First-principles data

Crystal; Space group; System; Method; Remark; Result
α-cristobalite SiO2(101) with 4.9 single silanols per nm²; -; "Cl atom (in C2H6ClO3Si; bonded to Si) of the adsorbed product of the step O-SiMe2Cl* + O3 → O-SiMeCl(OOOMe)* (earlier: SiMe2Cl2 binds at O-H and loses Cl as HCl), coverage 0.61 per nm²"; HSE06 ΔSCF on r2SCAN+rVV10 geometries; "its lab check passed, but had no case like this; the product may have lower forms"; Cl 2p3/2 BE (vs. E_vac of the adsorbate-free surface, one-point calibration to experiment) 205.59 eV
V_O in a-Sn-Zn-O (Sn:Zn = 2:1); -; Fermi level at the conduction band edge, relative to ½O2; HISS; "a learned potential made the glass; not checked against measurements; some of its traps are shallow in r2SCAN, and may ionise in a larger cell"; SD of E_form over sites (charge state 0) 0.54 eV
short-circuited Ir(001)/PbZr0.5Ti0.5O3(001)/Ir(001) capacitor with a tetragonal P4mm film; -; 16 cation planes thick, ending in (Zr,Ti)O2 below and PbO above, ordered alloy, fcc Ir strained to fit the film, abrupt single-domain model, at the top electrode; RPBE on r2SCAN+rVV10 geometries; "the same calculation in r2SCAN+rVV10 missed its lab check; a band edge is near the Fermi level in r2SCAN+rVV10, so carriers may spill into the film; includes any change in the interface's bonding"; change in electron barrier height on polarisation reversal (pointing away from the electrode minus towards it) 0.08 eV
GaN(10-10) fully covered with Ga–NH2 and N–H groups (one adsorbate per top-layer Ga or N); -; band of the antisymmetric N-H stretch of hydrogen-bonded NH2 bonded to Ga (one mode per cell) at the reacting site after the step N-H* + SiMe3(NMe2) → N-SiMe3* + HNMe2, 1.0 nm² per periodic cell; r2SCAN+rVV10; the product may have lower forms; "average interatomic distance in the bonds that stretch 1.014 Å; Cartesian harmonic force constant k coupling the two atoms along their bond 41.1 eV/Å²; d_HB(H···C) 2.53 Å"
W; Im-3m; solute Ru on the (110) surface, unreconstructed, with the step along [1-11], on the vicinal (5 4 -1) surface with terraces 11.6 Å wide, one Ru per 8.2 Å of step, with Ru in place of a top-layer W atom at the step's foot; r2SCAN+rVV10 on rescaled PBEsol geometries; -; local magnetic moment on Ru 0.0 μ_B
Si DB with Si_2O backbonding near the Al2O3/Si(001) interface; -; 0.6 Å into the Si from interface 1, the upper (001) face of Si against Al2O3, total charge +1, reaction: Si-H → bare Si + H in a nearby bond; r2SCAN + transition-state theory with a kT/h prefactor; "one path at one site in one model; the same calculation in HSE06 missed its lab check"; "log10 of the ZPE-corrected reverse rate constant in s⁻¹ at 125 °C 4.6; log10 of the ZPE-corrected reverse rate constant in s⁻¹ at 400 °C 8.2"
reactant complex of the gas-phase abstraction Ir(Me-amd)(CO)2 + H → Ir(CH3NC(CH3)NCH2)(CO)2 + H2; -; "doublet; Me-amd: N,N'-dimethylacetamidinate"; ωB97X-D3(BJ); -; "length of the C–H bond that is cleaved in the reaction 1.11 Å; C–H Mayer BO (bond cleaved in the reaction) 0.95; interatomic distance for the H-H bond made in the reaction 3.43 Å; MBO(H–H) for the bond made in the reaction 0.00"
β-silicon nitride; -; Hg_Si center, charge +1, spin 3/2, about C1 symmetry, nucleus: N with 2 Si at 1.71 Å and 1 Hg at 2.15 Å, 3.19 Å from the atom with the most spin; r2SCAN on HSE06 geometries; "the ground state is unsure; in a test radical the isotropic part was over 25% off the all-electron value"; "isotropic part of the nitrogen-14 hyperfine tensor 11.2 MHz; axial part b of the ¹⁴N hyperfine interaction (A∥ = a_iso + 2b) 8.46 MHz"
amorphous In-Zn-O with In:Zn = 1:3; -; "O atom (of a hydroxyl; neighbours Zn at 2.06 Å (which has 4 O), Zn at 2.07 Å (4 O), In at 2.18 Å (6 O); H at 0.979 Å; 0.98 Å from the defect) at interstitial H (charge +1; as a hydroxyl; nearest metals Zn at 2.3 Å, Zn at 2.5 Å, Zn at 2.5 Å, Zn at 2.5 Å and In at 2.6 Å)"; LAK on r2SCAN geometries; "such values missed their lab check; a learned potential made the glass"; "¹⁷O quadrupolar coupling constant C_Q -6.05 MHz; quadrupole asymmetry parameter η 0.46"
wurtzite AlN containing 33.3 at.% yttrium relative to total cations; -; (0001) epitaxial film, biaxial strain of -2%, alloy modelled by one Al32Y16N48 SQS, spatially uniform P reversal passing through hexagonal BN-like layers; r2SCAN+rVV10; not checked against measurements; "ΔE_sw (switching barrier) 441.5 meV per formula unit; E_reversed − E_initial (dopants fixed in place) 2.8 meV per formula unit"
an interstitial O2 molecule in amorphous In2O3; -; -; DD-PBE0; "a learned potential made the glass; not checked against measurements; it may sooner change its charge at most sites; a lower hop is often missed; one hop doesn't show how mobile it is; the sites that gave a value needn't be typical"; standard deviation across sites next to voids of the minimum single-jump diffusion barrier of O2 (q = 0) 1.14 eV
outward diffusion of S at the stepped Ru(10-15) surface; -; 1.0 S atoms/nm², from its most stable site up to 2.15 Å deep to that on the surface; RPBE + harmonic transition-state theory on rescaled rev-vdW-DF2 geometries and vibrations; "not checked against measurements; a host atom moved far off its site; metastable, as a structure with a displaced host atom lies lower; the saddle leads to a state with a displaced host atom"; "rate constant at 200 °C expressed as log₁₀(k/s⁻¹) 6.8; rate constant at 300 °C expressed as log₁₀(k/s⁻¹) 7.9; rate constant at 400 °C expressed as log₁₀(k/s⁻¹) 8.6"
TiSi; Pnma; P on Si's site near Si on Ti's site; RPBE + defect scattering theory; "not checked against measurements; only the initial slope, as a whole at.% may add far less"; Δρ_0,avg/c in the dilute limit 73.3 μΩ cm per at.%
reaction 1/2 [ScCl3]2(g) + SiCl4(g) + 7/2 H2(g) → ScSi(s) + 7 HCl(g); -; -; rev-vdW-DF2; this method missed its lab check, putting depositions too far uphill; "ΔE_rxn (electronic) 6.54 eV; thermodynamic driving force as ΔG of reaction at 200 °C, each gas at 1 bar 5.14 eV; thermodynamic driving force as ΔG of reaction at 300 °C, each gas at 1 bar 4.85 eV; thermodynamic driving force as ΔG of reaction at 400 °C, each gas at 1 bar 4.56 eV"
isolated F adatom on Zn(0001); -; -; RPBE; the same calculation in r2SCAN+rVV10 missed its lab check on barriers; adatom migration barrier for hopping in the most favorable direction 0.091 eV
gaseous Fe(OAc)3⁻; -; quintet, anion of: tris(acetato)iron; ωB97X-D3(BJ); -; ZPE 4.163 eV